- amorphous InZnO_x (In/Zn = 1/1), O atom (neighbours In at 2.06 Å (which has 5 O), In at 2.14 Å (5 O), In at 2.19 Å (6 O); 3.16 Å from the defect) at an O vacancy (charge 0; the missing O was bonded to 3 In and 1 Zn; nearest metals In at 2.0 Å, In at 2.4 Å, Zn at 2.6 Å, In at 2.8 Å and Zn at 3.4 Å), broadened by 1 eV, energy scale aligned to the experimental peak of ZnO: LAK with a full core hole on r2SCAN geometries (remark: such values missed their lab check; a learned potential made the glass) O K-edge XANES onset energy at σ = 0.25 Mb 530.78 eV, center of mass of the O K-edge XAS spectrum between 528 and 548 eV 537.94 eV, energy position of peak 1 of 3 in the O K-edge X-ray absorption near-edge structure 533.7 eV, O K-edge absorption peak energy (2nd of 3 peaks) 537.9 eV, O K-edge XANES peak position (peak 3 of 3) 543.0 eV
- hydrogen-terminated silicon (100)-(2×1) with one hydrogen atom at each end of every dimer, band of the bend of SiH bonded to Ru and three Si (the higher in wavenumber of 2 such; one mode per cell) at the reacting site after the step Si-H* + RuCp2 → Si-Ru(C5H5)* + CpH, simulation cell of 1.2 nm²: DFT (PBEsol) (remark: not checked against measurements; the product may have lower forms) IR band intensity per simulation cell (electric field along the surface normal) 13 km/mol
- atomic H adsorbed on Rh(111) precovered with 6.0 CH3 per nm², 1.01 nm² cell: r2SCAN+rVV10//rev-vdW-DF2 (remark: the same calculation in rev-vdW-DF2 missed its lab check on clean surfaces; the search may have missed a lower arrangement of the layer; the slab's lower magnetic state isn't used) E_f [reference species: H₂(g)] -0.54 eV, change in E_ads with respect to the pristine surface (positive = less strongly bound) 0.10 eV
- gas-phase dissociative ionization e⁻ + MgH(OMe) → MgH + OCH3⁺ (rearranged) + 2 e⁻: ωB97M-V//ωB97X-D3(BJ) (remark: not checked against measurements) reaction threshold energy from thermochemistry at 0 K 11.33 eV
- gas-phase dissociative electron attachment e⁻ + SnMeEt → SnMe⁻ + C2H5: PBE0-D3(BJ)//ωB97X-D3(BJ) (remark: not checked against measurements) reaction threshold energy from thermochemistry at 0 K 1.15 eV
- gas-phase ion-pair formation e⁻ + Hf(vinyl)(OMe)3 → Hf(OMe)3⁺ + C2H3⁻ + e⁻: r2SCAN-D4//ωB97X-D3(BJ) (remark: not checked against measurements) reaction threshold energy from thermochemistry at 0 K 9.01 eV
- monoclinic HfZrO₄ [Pc], fluorine-carbon pair (FO–CO), ordered phase of the alloy, minimum-energy defect configuration at each q: r2SCAN meta-GGA (remark: the supercell may bias an open shell's anisotropy; not checked against measurements) linear strain dependence of the formation energy under in-plane biaxial tension on (001), defect charge -2, Fermi level pinned at the valence band edge -112 meV/%, rate of change of formation energy with axial tensile strain, stress applied along [100] only, charge -2, electron chemical potential at the valence band maximum 29 meV/%
- Ir(CH₂CHCH₂)(CO)* fragmentation step giving Ir(CH₂CHCH₂)* + CO* on an Ir(211) slab: RPBE//rev-vdW-DF2 reaction barrier measured from the adsorbed reactant 0.60 eV
- pair of neutral Ne and Zn atoms in vacuum, lowest potential curve found, separated-atom asymptote set to zero: scalar-relativistic Hartree-Fock (remark: not checked against measurements) interaction potential at an internuclear distance of 1.6 Å 3.714 eV, interaction potential at an internuclear distance of 1.8 Å 2.006 eV, interaction potential at an internuclear distance of 2 Å 1.180 eV, interaction potential at an internuclear distance of 2.2 Å 0.723 eV, interaction potential at an internuclear distance of 2.4 Å 0.449 eV, interaction potential at an internuclear distance of 2.6 Å 0.278 eV
- amorphous InGaZnO4 (cooled at 3 K/ps), In atom (bonded to 6 O at 2.11 to 2.45 Å), defect-free, quenched sample 8: r2SCAN with semicore states (remark: such values missed their lab check, which had only other elements; a learned potential made the glass) ¹¹⁵In quadrupolar coupling constant C_Q 243 MHz
- gas-phase abstraction reaction of TaBr₅ with SiH₃ to give TaBr₄ and SiH₃Br: ωB97X-D3(BJ) first reactant's reacting Ta–Br bond length 2.46 Å, Mayer bond index for the Ta-Br bond that reacts in the first reactant 1.15, Hirshfeld partial charge on the Ta atom of the first reactant 0.48 e
- inward diffusive transport of N at the mixed Al–Sc termination of Al₃Sc(111), weakest-bound N_ads of 4 per cell (4.6 atoms nm⁻²), starting in the first 2.15 Å below the surface and ending 2.15–4.3 Å below it, both at minimum-energy sites, coadsorbates staying on the surface: rev-vdW-DF2 + harmonic transition-state theory (remark: not checked against measurements) decimal logarithm of the rate constant k in reciprocal seconds at 200 °C -1.8, decimal logarithm of the rate constant k in reciprocal seconds at 300 °C 0.8, decimal logarithm of the rate constant k in reciprocal seconds at 400 °C 2.6
- 4H-SiC, lithium dopant on a carbon site (LiC), polytype 4H, site C(k), defect charge +3, Li off-site after relaxation, similar to interstitial + adjacent vacancy: DFT (PBEsol) (remark: from a small supercell, whose images affect the defect strongly) on-site force constant of Li along the softest direction 7.2 eV/Å², on-site force constant of Li along the intermediate principal axis 12.0 eV/Å², largest eigenvalue of the on-site force-constant matrix of Li 12.2 eV/Å²
- beta-Ga₂O₃, vacancy-fluorine pair (VGa–FO), charge 0, spin 1, on the Ga site with 4 O at a mean 1.84 Å and the O site with 3 Ga at a mean 1.91 Å, about C1 symmetry, nucleus: Ga with 4 O at 1.83 to 1.87 Å, 3.53 Å from the atom with the most spin: DD-PBE0 on HSE06 geometries (remark: the isotropic part lacks core polarization) isotropic hyperfine parameter a(⁶⁹Ga) -26.1 MHz, anisotropic part (A∥ − a_iso)/2 of the ⁶⁹Ga hyperfine interaction 0.56 MHz
- dissociative attachment of a free electron to HNO₃ (gas phase, products NO₃⁻ and H), parent molecule: nitric acid: PBE0-D3(BJ)//ωB97X-D3(BJ) (remark: not checked against measurements) reaction threshold energy from thermochemistry at 0 K 0.37 eV
- MoSi2 [I4/mmm], (211) surface, outer planes as cut: Si/Si/Mo/Si at depths of 0.0/0.5/0.9/1.4 Å, axes: 3.2 × 3.2 × 7.9 Å: optB88-vdW//rev-vdW-DF2 (remark: not checked against measurements) work function 5.2 eV; vs measured: MoSi2 (I4/mmm): work function = 4.73 eV